First-principles data

At the r2SCAN meta-GGA level, O_i defect in amorphous In-Ga-Zn oxide, cation ratio In:Ga:Zn = 10:1:1 (charge 0, as a peroxide ion, with O bonded to In at 2.09 Å, In at 2.24 Å, and O bonded to Zn at 2.06 Å, In at 2.14 Å) (remark: a learned potential made the glass) shows an O–O bond length of 1.472 Å, a wavenumber of the highest harmonic normal mode of the defect in a frozen host of 899 1/cm and an avg. Bader charge per atom of that O of -0.70 e.
According to r2SCAN meta-GGA, interstitial O in amorphous In-Ga-O with an In/Ga atomic ratio of 2/1 (charge 0, as a peroxide ion, with O bonded to Ga at 1.88 Å, In at 2.39 Å, and O bonded to Ga at 1.90 Å, In at 2.23 Å) (remark: a learned potential made the glass) has an O–O bond length of 1.488 Å, a wavenumber of the highest harmonic normal mode of the defect in a frozen host of 884 1/cm and an avg. Bader charge per atom of that O of -0.72 e.
At the r2SCAN meta-GGA level, an interstitial O2 molecule in amorphous In-Ga-Zn oxide (In:Ga:Zn = 3:1:1) (charge -1, as a superoxide ion, with O bonded to In at 2.44 Å, and O bonded to In at 2.31 Å, Zn at 2.37 Å) (remark: a learned potential made the glass; in a larger cell the conduction band may take its electrons) shows an O–O bond length of 1.324 Å, a wavenumber of the highest harmonic normal mode of the defect in a frozen host of 1166 1/cm and an avg. Bader charge per atom of that O of -0.41 e.
According to r2SCAN meta-GGA, (O2)_i in low-density a-InGaZnO4 (ρ = 5.24 g cm⁻³) (charge -1, as a superoxide ion, with O bonded to In at 2.33 Å, In at 2.44 Å, and O bonded to Zn at 2.06 Å) (remark: a learned potential made the glass) has an O–O bond length of 1.329 Å, a wavenumber of the highest harmonic normal mode of the defect in a frozen host of 1168 1/cm and an avg. Bader charge per atom of that O of -0.40 e.
According to r2SCAN meta-GGA, O_i defect in amorphous In-Ga-Zn oxide, cation ratio In:Ga:Zn = 3:2:1 (charge 0, as a peroxide ion, with O bonded to Ga at 1.94 Å, Ga at 2.00 Å, and O bonded to Zn at 1.97 Å, Zn at 2.35 Å) (remark: a learned potential made the glass) has an O–O bond length of 1.502 Å, a wavenumber of the highest harmonic normal mode of the defect in a frozen host of 832 1/cm and an avg. Bader charge per atom of that O of -0.72 e.
At the r2SCAN meta-GGA level, interstitial O in amorphous In-Zn-O with an In/Zn atomic ratio of 1/3 (charge 0, as a peroxide ion, with O bonded to Zn at 1.99 Å, In at 2.20 Å, In at 2.52 Å, and O bonded to Zn at 1.95 Å, In at 2.14 Å) (remark: a learned potential made the glass) shows an O–O bond length of 1.491 Å, a wavenumber of the highest harmonic normal mode of the defect in a frozen host of 873 1/cm and an avg. Bader charge per atom of that O of -0.71 e.
According to r2SCAN meta-GGA, the molecular O2 interstitial defect in amorphous InGaO (In/Ga = 1/1) (charge -1, as a superoxide ion, with O bonded to In at 2.28 Å, In at 2.44 Å, and O bonded to In at 2.24 Å) (remark: a learned potential made the glass) has an O–O bond length of 1.323 Å, a wavenumber of the highest harmonic normal mode of the defect in a frozen host of 1174 1/cm and an avg. Bader charge per atom of that O of -0.39 e.
At the r2SCAN meta-GGA level, an interstitial O2 molecule in a-InGaZnO of composition In:Ga:Zn = 2:1:1 (charge -1, as a superoxide ion, with O bonded to In at 2.28 Å, In at 2.33 Å, and O bonded to In at 2.38 Å, In at 2.43 Å) (remark: a learned potential made the glass) shows an O–O bond length of 1.327 Å, a wavenumber of the highest harmonic normal mode of the defect in a frozen host of 1122 1/cm and an avg. Bader charge per atom of that O of -0.43 e.
According to r2SCAN meta-GGA, an interstitial O2 molecule in a-InGaZnO of composition In:Ga:Zn = 5:1:3 (charge -2, as a peroxide ion, with O bonded to In at 2.10 Å, In at 2.21 Å, and O bonded to In at 2.19 Å, In at 2.24 Å, In at 2.44 Å) (remark: a learned potential made the glass) has an O–O bond length of 1.452 Å, a wavenumber of the highest harmonic normal mode of the defect in a frozen host of 936 1/cm and an avg. Bader charge per atom of that O of -0.71 e.
At the r2SCAN meta-GGA level, an interstitial O2 molecule in a-InGaZnO of composition In:Ga:Zn = 2:1:3 (charge 0, as a triplet O2 molecule, with O bonded to Zn at 2.32 Å, and O bonded to Zn at 2.35 Å) (remark: a learned potential made the glass) shows an O–O bond length of 1.232 Å, a wavenumber of the highest harmonic normal mode of the defect in a frozen host of 1378 1/cm and an avg. Bader charge per atom of that O of -0.14 e.
According to r2SCAN meta-GGA, an interstitial O2 molecule in a-InGaZnO of composition In:Ga:Zn = 1:1:2 (charge -2, as a peroxide ion, with O bonded to Ga at 1.98 Å, Zn at 2.31 Å, Zn at 2.37 Å, and O bonded to Ga at 1.97 Å, Zn at 1.98 Å) (remark: a learned potential made the glass) has an O–O bond length of 1.486 Å, a wavenumber of the highest harmonic normal mode of the defect in a frozen host of 871 1/cm and an avg. Bader charge per atom of that O of -0.72 e.
According to r2SCAN meta-GGA, (O2)_i in a-In2O3 (charge -1, as a superoxide ion, with O bonded to In at 2.30 Å, In at 2.30 Å, and O bonded to In at 2.43 Å, In at 2.49 Å) (remark: a learned potential made the glass) has an O–O bond length of 1.332 Å, a wavenumber of the highest harmonic normal mode of the defect in a frozen host of 1129 1/cm and an avg. Bader charge per atom of that O of -0.43 e.